NPdTi$_{2}$ in #160
functional: GGA-PBEsol
resistivity times mean free path, ρλ (mean over directions): 12.36 10⁻¹⁶ Ω m²
resistivity times mean free path, ρλ (in the basal plane): 9.637 10⁻¹⁶ Ω m²
resistivity times mean free path, ρλ (along c): 28.43 10⁻¹⁶ Ω m²
Poisson's ratio (Hill average): 0.339
longitudinal speed of sound in a polycrystal: 6.434 km/s
transverse speed of sound in a polycrystal: 3.177 km/s

As$_{2}$GaIn$_{3}$PSb in #6
functional: GGA-PBEsol
bulk modulus: 55 GPa

Al$_{2}$AsGaP$_{2}$ in #156
functional: GFN1-xTB (tight binding)
volume: 21.9 Å³ per atom

Al$_{3}$AsNP in #44
functional: PET-OMat-S (machine-learned potential)
energy of formation: -0.59 eV per atom

YbCo2Ge2 in I4/mmm
functional: BEEF-vdW
volume: 16.0 Å³ per atom

Cu$_{3}$Si in #221
functional: vdW-DF-C09
density of states within about 0.2 eV of the Fermi level: 0.287 states/eV per atom
mean Fermi velocity: 9.815 10⁵ m/s

TiPd5Zn in P4/mmm
functional: DFT-LDA
density of states within about 0.2 eV of the Fermi level: 0.728 states/eV per atom

Ca$_{2}$CuPd$_{2}$ in #71
functional: GGA-PBEsol
volume: 20.0 Å³ per atom